Simulation summary

crystal, symmetry, system, method, result
K2SnO3, Pnma, +3% biaxial strain in the (100) plane, PBEsol, longest distance from K to its first shell of neighbours 3.142 Å; strain normal to the (100) plane -0.966 %
TaNbAsP, "P3m1, trigonal", shear strain of +3.6% between the [112̄0] and [0001] directions, PBE, density of states within about 0.2 eV of the Fermi level 0.196 states/eV per atom; energy relative to the unstrained cell 12.26 meV/atom; shear stress 6.470 GPa
AuInSTe, "R3m, rhombohedral", -, PBE, volume 29.6 Å³ per atom
Sr₂TiNbO₆, "I4/m, tetragonal", "ε_[100] = -1%, uniaxial", MACE-MPA-0 (machine-learned potential), volume 12.9 Å³ per atom
MgI2, -, sheet, PBE, mean distance to the nearest neighbour 2.948 Å; height between the outermost atoms 3.349 Å; lattice constant a 4.203 Å; mean distance from the Mg site to its 6 nearest neighbours 2.948 Å
1T-tin diselenide, "P3̄m1, trigonal", "ε_[11̄00] = +1%, uniaxial", PBE+D3, "energy relative to the unstrained cell 0.678 meV/atom; uniaxial stress, positive in tension 0.861 GPa"
CoNiGeSi, "Pmc2₁, orthorhombic", -, PBE, volume 12.8 Å³ per atom
tungsten diselenide (WSe₂), -, freestanding sheet, PET-MAD-S 1.6 (machine-learned potential), mean in-plane Young's modulus of the sheet 108.3 N/m